[hybrid DFT (HSE06)] an As vacancy with added F near the interface of pseudomorphic In0.5Ga0.5As on InP(001), 0.8 Å into the In0.5Ga0.5As from interface 1 (remark: one site in one model; its depth differs with its charge; this method missed its lab check): +2/0 CTL relative to the In0.5Ga0.5As VBM = 0.21 eV
[DFT (r2SCAN)] Ga dangling bond (backed by two As and one O) with added O near the interface of Al2O3 on cation-terminated In0.5Ga0.5As(001), 0.4 Å deep in In0.5Ga0.5As, from interface 1 at its cation-terminated top (001) face bordering Al2O3 (remark: one site in one model; one charge is only metastable; a lower structure may be missing; the passivant also bonds to other atoms; includes a wider rearrangement of the stack; the same calculation in HSE06 missed its lab check): 0/-1 CTL relative to the In0.5Ga0.5As VBM = -0.63 eV